Computed values

Y3TaO7 (010)/Bi2TeO6 (010) interface by r²SCAN+rVV10 -> work of separation 1.62 J/m², shortest distance across 2.11 Å, interface dipole -0.202 eV
Si3Ge (110) [diamond structure (100)]/Ba2OTe (001) interface by r²SCAN+rVV10 -> work of separation 0.593 J/m², shortest distance across 2.61 Å, interface dipole 1.71 eV
Ta (110)/SrGa4O7 (001) interface by r²SCAN+rVV10 -> shortest distance across 2.07 Å, interface dipole 1.64 eV
Pd(001) on SrO-ended SrTiO3(001) (cubic perovskite structure) by r²SCAN+rVV10 (remark: this method failed a lab check: a work of adhesion's change between two substrates) -> work of separation 1.15 J/m², work of adhesion (at most twice the metal's surface energy) 1.15 J/m², contact angle 117 degrees
monolayer Mo0.25W0.75Te2 stacked on monolayer PtSeS by HSE06 with r²SCAN's spin-orbit shift -> calculated lower sheet's gap 2.11 eV, calculated upper sheet's gap 1.22 eV
Ag (111)/cubic ZnS (111)A interface by r²SCAN+rVV10 (remark: this method failed a lab check: work of separation) -> work of separation 0.896 J/m²
KTbS2 (0001)/BaGeF6 (11-20) by r²SCAN+rVV10 with HSE06 band edges (remark: 4f levels left out) -> valence offset (film less substrate) 7.83 eV, conduction offset (film less substrate) 2.41 eV
Im-3m W(111) on P-6m2 GaSe(0001) by r²SCAN+rVV10 -> shortest distance across 2.55 Å, interface dipole -0.322 eV